DFT results

(103) SrBe₂N₂ surface [#140]; DFT-r2SCAN; surface energy per unit area: 1.21 J/m2
(110) BaTm₂O₄ surface [#63]; DFT-r2SCAN; surface energy per unit area: 1.06 J/m2